First-principles data

compound & case & functional & remark & ¹⁴N Fermi contact hyperfine constant [MHz] & nitrogen-14 anisotropic hyperfine parameter (A∥ − a)/2 [MHz] \\
\hline
beta-trisilicon tetranitride & C–O defect pair (C(N)–O(i)), charge 0, spin 1/2, on the N site with 3 Si at a mean 1.74 Å, about Cs symmetry, nucleus: N with 3 Si at 1.72 to 1.75 Å, 2.61 Å from the atom with the most spin, mean of 2 alike & r2SCAN on HSE06 geometries & in a test radical the isotropic part was over 25% off the all-electron value & -0.64 & 0.55 \\